Ca3LaTi4O12 in Pm / LDA / density of states within about 0.4 eV of the Fermi level: 0.204 states/eV per atom
NbCo2Te3 in P2_1/m, two-dimensional structure, 1 layer / LDA / magnetic moment: 0.33 μB per atom
SnSb2Te4 in R-3m, chromium at the antimony position, 1 in 8 / PET-OMat-S (machine-learned potential) (remark: doubtful: it includes the strain energy of another functional's geometry) / substitution energy: 0.15 eV
Mg4ZnSSe4 in P1 / r2SCAN-L (remark: doubtful: it includes the strain energy of another functional's geometry) / formation energy: -1.30 eV per atom